Calculated properties

With r²SCAN, we obtain for Cu (fcc) sigma-9 (114)[1-10] symmetric tilt boundary containing O (1.08 nm² per solute atom) (remark: not checked against measurements) a free-surface segregation energy from an interstitial site in bulk Cu (negative if bound) (solute left where the cleavage finds it) of -2.01 eV.